Simulation summary

According to optB88-vdW//r²SCAN+rVV10, the reaction C8H18O3P* + H2O → OctPO3H2 + OH* at a full inhibitor layer of octylphosphonic acid (bound by OctPO3H2 + OH* → PC8H17O3* + H* + H2O; 5.0 per nm²) on amorphous HfO2 with 6.7 OH/nm² (simulation cell cross-section 1.19 nm²) (remark: r2SCAN+rVV10 missed its lab check on layers' densities and losses; a higher saddle may lie on the way; an unconfirmed saddle; one patch of a glass that a learned potential made; other bonds change too; the top comes before the co-reactant splits) has an activation barrier (from the adsorbed state) of 0.58 eV and a transition-state energy (relative to the separated reactants) of 0.31 eV.
According to rev-vdW-DF2//r²SCAN+rVV10, the reaction [C5H8N]* + Ru(tmm)(CO)3 → [C5H8N]Ru(tmm)(CO)2* + CO (Ru(tmm)(CO)3 = tricarbonyl(trimethylenemethane)ruthenium) at a full inhibitor layer of pentanenitrile (bound by BuCN → C5H8N* + ½ H2; 2.8 per nm²) on clean TiN (100) facet (simulation cell cross-section 1.78 nm²) (remark: not checked against measurements) has a transition-state energy (relative to the separated reactants) of 1.17 eV, a reaction energy (from the separated reactants to the adsorbed products) of 0.90 eV and a reaction energy (from the separated reactants to the separated products) of 0.66 eV.
According to transition-state theory on rev-vdW-DF2//r²SCAN+rVV10, bis(acetylacetonato)dicarbonylruthenium adsorbed on a full inhibitor layer of acetic acid (bound by AcOH → C2H3O2* + ½ H2; 7.6 per nm²), less one molecule per cell, on bare Ru(0001) slab (1.57 nm² periodic slab, gas held at 10 Pa) (remark: not checked against measurements; with estimated vibrations) has a log10 of the equilibrium fractional coverage by the intact molecule, ignoring reactions (250 °C) of -8.4.
According to transition-state theory on optB88-vdW//r²SCAN+rVV10, HfCl4 adsorbed on a full inhibitor layer of phenol (bound by phenol → C6H5O* + ½ H2; 4.7 per nm²) on bare Cu(111) slab (1.48 nm² periodic slab, gas held at 10 Pa) (remark: not checked against measurements; with estimated vibrations) has a log10 of the equilibrium fractional coverage by the intact molecule, ignoring reactions (250 °C) of -8.4.